## Y<sub>6</sub>PbGeC<sub>2</sub> (Fm-3m)
SCAN results
remark: doubtful: it includes the strain energy of another functional's geometry
energy of mixing from Y3GeC and Y3PbC in the Pm-3m structure: 5.025 meV/atom